{"formula": "diffusion of the Al vacancy along the Σ7 (321)[-111] symmetric tilt grain boundary in CsCl-type NiAl", "xc": "RPBE", "remark": "not checked against measurements", "defect segregation energy with respect to bulk NiAl (negative = bound) [eV]": -0.43}